Calculated properties

oxygen vacancy in amorphous mixed Ga–Zn oxide, metal ratio Ga:Zn = 1:5 by r²SCAN (remark: a learned potential made the glass; not checked against measurements) → standard deviation over samples of the long-range migration barrier from the deepest site (charge +2) 0.15 eV
amorphous indium tin zinc oxide (In:Sn:Zn = 4:1:1 in atomic ratio) with interstitial hydrogen by HSE06 (remark: a learned potential made the glass; the activation energy is too high, to judge by measurements on In-Ga-Zn oxides) → standard deviation over samples of the long-range migration barrier from the deepest site (charge +1) 0.15 eV
amorphous indium hafnium zinc oxide (In:Hf:Zn = 3:1:2 in atomic ratio) with interstitial hydrogen by HISS (remark: a learned potential made the glass; the activation energy is too high, to judge by measurements on In-Ga-Zn oxides) → standard deviation over samples of the long-range migration barrier from the deepest site (charge +1) 0.21 eV